Calculated properties

DFT-HSE06 predicts that YLaCN2O2 (space group P3m1, trigonal) has a theoretical direct gap Eg,dir of 5.172 eV. r2SCAN0 predicts that AlInSTe (space group Pm, monoclinic) (ε_biax = +1% in the (001) plane) has a theoretical direct gap Eg,dir of 2.770 eV. DFT-HSE06 gives ZnNa2SiS4 (space group I-4, tetragonal) (using the Na2ZnSiSe4 cell parameters) a theoretical direct gap Eg,dir of 3.846 eV. DD-r2SCANH predicts that MgSr2S3 (space group P-3m1, trigonal) has a theoretical direct gap Eg,dir of 4.978 eV. DFT-r2SCAN predicts that AlB2P2Sb (space group P3m1, trigonal) has a theoretical direct gap Eg,dir of 0.791 eV. B3PW91 gives B2NP (space group I-42d, tetragonal) (-3.6% equibiaxial strain in (001), other strain components zero) a theoretical direct gap Eg,dir of 4.093 eV. HISS predicts that In3AlP3Bi (space group Cm, monoclinic) has a theoretical direct gap Eg,dir of 0.522 eV and a harmonic mean of the directional hole effective masses of 0.138 m_0. DFT-PBEsol predicts that CsPN2 (space group Fd-3m) has a theoretical direct gap Eg,dir of 2.742 eV.